Simulation summary

## HfAl2SrO6 (space group P4/mmm), at 15 GPa
GW (G0W0 from PBE) results
computed VBM–CBM gap: 3.76 eV